DFT results

With DFT (r2SCAN), we obtain for NASICON NaZr2P3O12 a distance to the next valence band of 0.00 eV.
With DFT (r2SCAN), we obtain for Al5ZnBa2 in Cmcm a mean Bader charge (Ba) of 1.09 e, a mean Bader charge (Zn) of -0.81 e and a mean Bader charge (Al) of -0.27 e.
Calculations on PdZnLiF6 in P4_2nm with hybrid DFT (HSE06) yield a computed band gap of 2.31 eV.
Calculations on Th3P4-type Nd3S4 with DFT (r2SCAN) yield a mean Bader charge (Nd) of 1.83 e and a mean Bader charge (S) of -1.37 e.